Computed values

Compound  System  Theory  Remark  Initial-state chemical shift of the Ga 1s binding energy from its mean in the defect-free film [eV]  Defect-induced initial-state shift in the Ga 1s binding energy of the same atom [eV]
Ga₂O₃ in the amorphous state  Ga atom (bonded to 5 O; to 4 O without the defect; 2.60 Å from the defect) at interstitial H (charge -1; as a hydroxyl; nearest metals Ga at 2.4 Å, Ga at 2.5 Å, Ga at 2.6 Å, Ga at 2.6 Å and Ga at 2.9 Å)  r2SCAN  not checked against measurements; a learned potential made the glass; metals trap two of the electrons; includes a lasting rearrangement of the glass; without the cell's charged background, about 0.2 eV higher per unit of positive charge; with the core hole its sign may differ  -0.01  -0.40
a-In-Ga-O (cation ratio In:Ga = 1:2)  Ga atom (neighbours O at 1.79, 1.83, 1.86 and 1.90 Å; nearest metal Ga at 2.92 Å; 2.4 Å from the defect) at interstitial H (charge +1; as a hydroxyl; nearest metals Ga at 2.4 Å, Ga at 2.4 Å, Ga at 3.0 Å, Ga at 3.1 Å and In at 3.4 Å)  r2SCAN  not checked against measurements; a learned potential made the glass; without the cell's charged background, about 0.2 eV higher per unit of positive charge; with the core hole its sign may differ  0.49  0.76
amorphous Ga-Zn oxide (Ga:Zn = 5:1)  Ga atom (bonded to 4 O; 3.67 Å from the defect) at an O vacancy (charge 0; the missing O was bonded to 3 Ga; nearest metals Ga at 1.5 Å, Ga at 1.7 Å, Ga at 2.4 Å, Ga at 3.1 Å and Ga at 3.4 Å)  r2SCAN  not checked against measurements; a learned potential made the glass; with the core hole its sign may differ  -0.16  0.01